[r2SCAN] LaMg9Ag2 [I4_1/amd]: enthalpy of formation = -0.1 eV/atom
[r2SCAN] Ca3CuAu [C2/m]: enthalpy of formation = -0.4 eV/atom
[r2SCAN] Ba3CdNb2O9 [P-3m1]: enthalpy of formation = -3.0 eV/atom
[r2SCAN] CuPdRhS4 [Imma]: enthalpy of formation = -0.5 eV/atom
[r²SCAN+rVV10] CoTe [P4/nmm]: enthalpy of formation = 0.0 eV/atom; vs expt.: CoTe (NiAs type, P63/mmc): formation enthalpy = -37.6 kJ/mol (298 K)
[r²SCAN+U] CrTi3Sn2(PO4)6 [R3]: enthalpy of formation = -2.6 eV/atom
[r2SCAN] BaPd2As2 [P2_1/m]: enthalpy of formation = -0.8 eV/atom
[r2SCAN] Sr2CaAl2P4 [C2/m]: enthalpy of formation = -1.1 eV/atom
[r2SCAN] Sr2Pd4GeAs3 [P-4m2]: enthalpy of formation = -0.8 eV/atom
[r2SCAN] Pt8Ag [P-31m]: enthalpy of formation = 0.0 eV/atom
[r²SCAN+U] CsCrPuO6 [Imma]: enthalpy of formation = -2.2 eV/atom
[r2SCAN] La2Au2Sn [Immm]: enthalpy of formation = -0.9 eV/atom
[r2SCAN] Ag2BiS3 [P-1]: enthalpy of formation = -0.2 eV/atom
[r2SCAN] Y2GeSi2 [Immm]: enthalpy of formation = -0.7 eV/atom
[r2SCAN] Hf3Mn2Ag [P4/mmm]: enthalpy of formation = 0.0 eV/atom
[r²SCAN+rVV10] C10H10Br4Cl2CuN2 [C2/c]: enthalpy of formation = -0.2 eV/atom
[r²SCAN+rVV10] C18H18O2 [P-1]: enthalpy of formation = -0.1 eV/atom
[r2SCAN] YCoSn [Pnma]: enthalpy of formation = -0.5 eV/atom
[r²SCAN+U+rVV10] MnScBr6 [C2/m]: enthalpy of formation = -1.3 eV/atom
[r2SCAN] HfPdAl [P-62m]: enthalpy of formation = -0.8 eV/atom
[r2SCAN] V4FeNi5 [P4/mmm]: enthalpy of formation = -0.2 eV/atom
[r2SCAN] Ti3Pd4In [Pmma]: enthalpy of formation = -0.5 eV/atom
[r2SCAN] Zr2NiRh [Amm2]: enthalpy of formation = -0.6 eV/atom
[r2SCAN] SmDyCF2 [P3m1]: enthalpy of formation = -2.7 eV/atom